Simulation summary

monoclinic HfO2, Ti incorporated on the Hf sublattice, charge -1, spin 1/2, about C1 symmetry, nucleus: Hf with 7 O at 2.05 to 2.26 Å, 3.4 Å from the atom with the most spin by PBEsol on HSE06 geometries → Voronoi spin population of the atom 0.006 electrons
diamond cubic Si, As–vacancy pair, charge 0, spin 1/2, about Cs symmetry, nucleus: Si with 4 Si at 2.36 Å, 3.82 Å from the atom with the most spin by DD-PBE0 on HSE06 geometries → Voronoi spin population of the atom 0.037 electrons
4H-SiC, Ti incorporated on the Si sublattice, 4H polytype, charge -1, spin 1/2, on the quasi-cubic site of Si, about C1 symmetry, nucleus: Si with 4 C at 1.83 to 1.90 Å, 3.08 Å from the atom with the most spin, mean of 2 alike by HSE06 (remark: not fully relaxed; sensitive to the k-mesh) → Voronoi spin population of the atom 0.008 electrons, spin-up minus spin-down s occupation in the atom's PAW sphere 0.003 electrons, p contribution to the site's PAW-sphere spin magnetisation 0.003 electrons